| Compound | Case | Functional | Remark | Distance from the sheet's mid-plane [angstrom] |
|---|---|---|---|---|
| single Na adatom on a free-standing pristine 1T-PtSe2 monolayer | at its landing site | r2SCAN+rVV10 | this method missed its lab check | 3.33 |
| isolated gold atom on a free-standing hexagonal BN monolayer with a quadruple vacancy, formed by removing one N atom and the three atoms bonded to it | at its landing site | r2SCAN+rVV10 | this method missed its lab check | 0.05 |